{"formula": "wurtzite AlN", "case": "yttrium incorporated on the aluminum sublattice (Y_Al), lowest-energy configuration for each charge state", "xc": "DD-r2SCAN", "remark": "not checked against measurements", "(0/+) level relative to the valence band maximum [eV]": 0.61, "pressure coefficient of the energy separation from the VBM up to the (+1/0) level [meV/GPa]": 1, "pressure coefficient of the depth of the (+1/0) charge transition level below the conduction band edge [meV/GPa]": 43}
{"formula": "LiNbO3-type LiTaO₃", "case": "silicon incorporated on the oxygen sublattice (Si_O)", "xc": "DFT-HSE06", "remark": "the host's gap is unsure", "(2+/4+) level relative to the valence band maximum [eV]": 4.40, "(2+/4+) level's depth below the conduction band minimum [eV]": 1.08, "(0/2+) level relative to the valence band maximum [eV]": 4.71, "(0/2+) level's depth below the conduction band minimum [eV]": 0.77, "(2-/0) level relative to the valence band maximum [eV]": 4.77, "(2-/0) level's depth below the conduction band minimum [eV]": 0.72}
{"formula": "wurtzite GaN", "sg": "P6₃mc, No. 186", "case": "lithium incorporated on the gallium sublattice (Li_Ga), net magnetization 3 μB (q = +1), 2 μB (q = 0)", "xc": "HISS", "remark": "the same atoms are lower as another defect; the spin is unsure; this method missed its lab check", "(0/+) level relative to the valence band maximum [eV]": 0.41, "(0/+) level's depth below the conduction band minimum [eV]": 3.64}
{"formula": "vacancy–impurity complex Al_B–V_N in 2D h-BN (free-standing monolayer)", "xc": "dielectric-dependent range-separated hybrid r2SCAN", "remark": "such values missed their lab check", "(0/+) level relative to the valence band maximum [eV]": 2.84, "(+1/0) charge transition level relative to the vacuum level [eV]": -5.00, "(-/0) level relative to the valence band maximum [eV]": 5.68, "(0/-1) charge transition level relative to the vacuum level [eV]": -2.17}
{"formula": "triclinic HfZrO₄", "sg": "P1̄, No. 2", "case": "titanium at an interstitial site (Tiᵢ), ordered alloy", "xc": "DD-RSH-CAM", "remark": "a lower state may be missing; less sure for a partly filled d or f shell; this method missed its lab check", "(0/+) level relative to the valence band maximum [eV]": 5.63, "(0/+) level's depth below the conduction band minimum [eV]": 0.88}
{"formula": "B-Ta₂O₅", "case": "carbon at an interstitial site (Cᵢ)", "xc": "r2SCAN with HSE06 band edges", "remark": "a lower state may be missing; the host's gap is unsure", "(0/4+) level relative to the valence band maximum [eV]": 3.43, "(0/4+) level's depth below the conduction band minimum [eV]": 1.31, "(2-/0) level relative to the valence band maximum [eV]": 3.77, "(2-/0) level's depth below the conduction band minimum [eV]": 0.97}
{"formula": "zinc-blende ZnSe", "sg": "F-43m", "case": "interstitial B", "xc": "DFT-HSE06", "remark": "a lower state may be missing; the host's gap may be too narrow; this method missed its lab check", "(+/3+) level relative to the valence band maximum [eV]": 0.84, "(+/3+) level's depth below the conduction band minimum [eV]": 1.58}
{"formula": "monoclinic HfO₂", "case": "fluorine incorporated on the oxygen sublattice (F_O), lowest-energy configuration for each charge state", "xc": "DD-r2SCAN", "remark": "not checked against measurements", "(0/+) level relative to the valence band maximum [eV]": 6.08, "pressure coefficient of the energy separation from the VBM up to the (+1/0) level [meV/GPa]": 22, "pressure coefficient of the depth of the (+1/0) charge transition level below the conduction band edge [meV/GPa]": -14}